| Compound | Space group | System | Functional | Result |
|---|---|---|---|---|
| BaAg2OsBr8 | P-1, triclinic | - | r2SCAN+rVV10 shifted to the HSE06 gap | refractive index for 589 nm light polarised at an angle of 20° to the b-axis 2.18; principal refractive index at 589 nm (axis close to the bc-plane normal) 1.99; refractive index at 589 nm at 20° to the c axis 2.36 |
| YMgGaS4 | Imma, orthorhombic | - | DFT-r2SCAN | energy offset between the first and second valence bands 0.00 eV |
| Rh5SnGe | P4/mmm | 119Sn Mössbauer spectrum | DFT-r2SCAN | Sn isomer shift δ (vs. CaSnO3 or SnO2) 1.30 mm/s; Mössbauer quadrupole splitting of tin 0.20 mm/s; V_zz at the Sn nucleus -2.45 ×10²¹ V/m²; η of the EFG at Sn 0.00 |
| TlBe2MoF8 | R-3, rhombohedral | - | r2SCAN+U | energy above the convex hull 7 meV/atom; density ρ 4.65 g/cm3; formation energy E_f calculated with spin–orbit coupling (SOC) -3.005 eV atom⁻¹ |